## orthorhombic Ni8Sn2Sb (space group Immm, No. 71), (001) facet, 16.4 Å slab
LDA results
remark: doubtful: it includes the strain energy of another functional's geometry
specific surface energy: 2.2 J/m²

## tetragonal SrCo2N2 (space group I4/mcm, No. 140), (101) facet, 12.1 Å slab
PBEsol results
specific surface energy: 1.3 J/m²

## MgLa2Co2 (space group C2/m), (100) surface, 8.7 Å film
HSE06 results
remark: doubtful: it includes the strain energy of another functional's geometry
specific surface energy: 0.8 J/m²

## tetragonal Nb5S4 (space group I4/m, No. 87), (101) facet, 6.2 Å slab
HSE06 results
remark: doubtful: it includes the strain energy of another functional's geometry
specific surface energy: 1.5 J/m²

## tetragonal NbRu3 (space group I4/mmm, No. 139), (100) facet, 5.8 Å slab
optB88-vdW results
remark: doubtful: it includes the strain energy of another functional's geometry
specific surface energy: 2.9 J/m²

## BaCuSi (space group P4/nmm), (100) surface, 6.2 Å film
PET-OMAD-S (machine-learned potential) results
specific surface energy: 0.5 J/m²

## cubic MgIrRhAl (space group F-43m, No. 216), (110) facet, 8.5 Å slab
vdW-DF2 results
specific surface energy: 1.6 J/m²

## MgLa3Pt2AuIn2 (space group Amm2), (110) surface, 8.0 Å film
PBEsol results
specific surface energy: 1.2 J/m²